Calculations on hexagonal Ba5Ga2Al3Pb in P-6m2, No. 187 with r2SCAN meta-GGA yield an ε″ (interband, 3 eV) of 16 and an ε″ (interband, 5 eV) of 4.4. With r2SCAN+rVV10, we obtain for triclinic C24H23BrO3 in P1, No. 1 a b-axis hole effective mass of 4.8 m_0 and a hole effective mass at 9° from the normal to the bc plane of 8.0 m_0. With r2SCAN meta-GGA, we obtain for rhombohedral U4C2N in R-3m, No. 166 a reflectance trough wavelength of 740 nm and a reflectance at the dip minimum of 41 %. With r2SCAN meta-GGA, we obtain for Hf3Ni2Pd2As4 in Pm a Hf 5d PDOS at EF (states/eV/Hf atom) of 0.14, a Ni 3d PDOS at EF (states/eV/Ni atom) of 0.13, a Pd 4d PDOS at EF (states/eV/Pd atom) of 0.046, an As 4s PDOS at EF (states/eV/As atom) of 0.004 and an As 4p PDOS at EF (states/eV/As atom) of 0.052. With r2SCAN meta-GGA, we obtain for ScZr4Zn in P4/mmm an ε″ (interband, 0.5 eV) of 81, an ε″ (interband, 0.75 eV) of 45, an ε″ (interband, 1 eV) of 34, an ε″ (interband, 1.25 eV) of 27, an ε″ (interband, 1.5 eV) of 26 and an ε″ (interband, 2 eV) of 22. Calculations on orthorhombic MnCoSi with r2SCAN meta-GGA yield an elastic stiffness constant C11 of 219 GPa, an elastic stiffness constant C12 of 95.9 GPa, an elastic stiffness constant C13 of 127 GPa, an elastic stiffness constant C22 of 267 GPa, an elastic stiffness constant C23 of 146 GPa and an elastic stiffness constant C33 of 328 GPa. With r2SCAN meta-GGA, we obtain for tetragonal NbRh2Al3 in P4/mmm, No. 123 a density of states at the Fermi energy of 0.39 per eV per atom. With r2SCAN+U, we obtain for triclinic Li6CuB4O10 in P1, No. 1 a net magnetization of 0.060 T. With r2SCAN+U, we obtain for trigonal HgFePuO6 in P-31c, No. 163 an absolute local spin moment on Fe including SOC of 3.93 μ_B, an absolute local spin moment on Pu including SOC of 1.24 μ_B and a total spin mag. moment incl. SO coupling of 5.94 μB per formula unit. With r2SCAN meta-GGA, we obtain for orthorhombic BaNiHfS3 in Cmcm, No. 63 a plasma frequency ωp of 0.43 eV, a root mean square (RMS) electron velocity on the Fermi surface of 1.39 ×10⁵ m/s, a resistivity–mean free path product (ρλ) of 399 ×10⁻¹⁶ Ω m², a smallest intraband plasma frequency of 0.14 eV, a highest plasma frequency ωp in any direction of 0.59 eV and a ρ0λ along the best axis of 230 ×10⁻¹⁶ Ω m². Calculations on tetragonal TmFe2B2 in I4/mmm, No. 139 with r2SCAN meta-GGA yield an unscreened Drude ħω_p of 4.26 eV, a minimum unscreened plasma energy over polarizations of 3.97 eV, a lowest plasmon energy ħω_pl of 19.36 eV, an αs (opaque sample) of 44 %, a daylight transmittance of a 10 nm film of 21 % and a width of the hyperbolic region of 0.00 eV. Calculations on monoclinic ZrMnSb2 in C2/m, No. 12 with r2SCAN meta-GGA yield an average spin moment per Mn atom including induced moments of 3.82 μ_B.